{"formula": "orthorhombic IrAsS", "sg": "Pmn21", "xc": "PET-OMat-S (machine-learned potential)", "K0 [GPa]": 150}
{"formula": "tetragonal Sc2Sr2O5", "sg": "P4/mmm", "case": "-3% uniaxial strain along [100], other dimensions held", "xc": "hybrid DFT (HSE06)", "calculated Eg [eV]": 3.55}